Calculated properties

an O vacancy holding two H in amorphous InGaZnO4 of low density (5.24 g/cm³), mean over sites; HISS + transition-state theory with r2SCAN prefactors (remark: a learned potential made the glass; not checked against measurements); log10 of the lowest-barrier hop's rate per second (charge 0, from two H on metals to one H on metal and a hydroxyl, at 100 °C) -10.3; log10 of the lowest-barrier hop's rate per second (charge 0, from two H on metals to one H on metal and a hydroxyl, at 250 °C) -3.5; log10 of the lowest-barrier hop's rate per second (charge 0, from two H on metals to one H on metal and a hydroxyl, at 400 °C) 0.3